{"formula": "amorphous Al2O3 with 7.2 OH per nm²", "case": "reaction O-H* + RuCp2 → O-Ru(C5H5)* + CpH (RuCp2 = bis(cyclopentadienyl)ruthenium), 1.11 nm² cell", "xc": "optB88-vdW//r2SCAN+rVV10", "remark": "not checked against measurements; one patch of a glass that a learned potential made; the slab has a lower form", "final-state energy with products adsorbed, relative to reactants at infinite separation [eV]": 0.34, "ΔE_r for non-interacting reactants going to non-interacting products [eV]": 1.33, "desorption energy of the gaseous by-product [eV]": 0.99}
{"formula": "one Mo atom on free-standing pristine monolayer 1H-TaS2", "xc": "RPBE on rev-vdW-DF2 geometries", "remark": "not checked against measurements", "barrier to cross the sheet from its most stable binding site [eV]": 2.30}
{"formula": "R3m InGaZnO4 with 11.1% of the In atoms replaced by Ti (1.4×10²¹ cm⁻³)", "case": "Ga/Zn layer-ordered crystal, periodic neutral dopants, pristine r2SCAN cell, no SOC", "xc": "LAK on r2SCAN geometries", "remark": "not checked against measurements; its carriers are neither clearly free nor bound", "shift of the valence band maximum on doping, referenced to the host atomic cores [eV]": 0.007, "remaining spectral weight at the top of the valence band [%]": 99, "Ti character of the VBM [%]": 0.1, "E_v(minority spin) − E_v(majority spin) [eV]": 0.000, "CBM energy of the doped crystal relative to the pristine CBM, after alignment at the host cores [eV]": 0.094, "CBM spectral weight [%]": 96}
{"formula": "amorphous indium-gallium oxide (2:1 In:Ga)", "case": "O atom (bonded to 3 In and 1 Ga; 3.58 Å from the defect) at interstitial H (charge -1; as a hydroxyl; nearest metals Ga at 2.4 Å, In at 2.6 Å, In at 2.6 Å, Ga at 2.8 Å and In at 2.9 Å)", "xc": "r2SCAN", "remark": "not checked against measurements; a learned potential made the glass; metals trap two of the electrons, and in HSE06 such forms are almost never as stable as charge +1; without the cell's charged background, about 0.2 eV higher per unit of positive charge; with the core hole its sign may differ", "initial-state oxygen 1s core-electron binding energy minus its mean value in the film without defects [eV]": 0.19, "ΔE_B(O 1s, initial state) with respect to the same site in the defect-free cell [eV]": 0.28}
{"formula": "w-AlN", "case": "Ni atom occupying an Al lattice site (NiAl), total magnetic moment 3 μB for q = 0 and 2 μB for q = -1", "xc": "DD-r2SCAN", "ε(0/−) − E_v [eV]": 2.51, "E_c − ε(0/−) [eV]": 4.13}
{"formula": "the reaction IrO* → Ir* + O* on Ir(211)", "xc": "optB88-vdW//rev-vdW-DF2", "remark": "the same calculation in rev-vdW-DF2 missed its lab check; the barrier may be too low, as DFT didn't follow the whole path", "barrier height from the adsorbed reactant to the transition state [eV]": 1.09}
{"formula": "gaseous ZrCp2Me", "case": "name: bis(cyclopentadienyl)(methyl)zirconium", "xc": "ωB97X-D3(BJ)", "shortest central atom–ligand distance d(Zr–C) [Å]": 2.278, "maximum centre-to-ligand Zr–C distance [Å]": 2.518, "∠C–Zr–Cp [degrees]": 111, "θ(Cp-Zr-Cp) [degrees]": 138}
{"formula": "TiO2 (rutile phase, 8-f.u. supercell, 1 Ti replaced with Zr)", "case": "(110) film at -2% biaxial strain, space group Imm2, the ideal rutile cell's axes a ≤ b", "xc": "PBEsol", "remark": "the same calculation in r2SCAN+rVV10 missed its lab check; for one orientation of the dopants; r2SCAN+rVV10 missed a lab check of how strain shifts anatase's soft mode; undoped rutile TiO2 comes out much too soft", "polar soft-mode frequency ω_SM along a [1/cm]": 74, "ω_soft (E ∥ b) [1/cm]": 74, "ω_soft (E ∥ c) [1/cm]": 189, "soft-mode fraction of the ionic dielectric tensor component ε_ion,aa": 0.11, "Δε_soft/ε_ion along b": 0.11, "fraction of the c-axis ionic permittivity due to the soft mode": 0.92}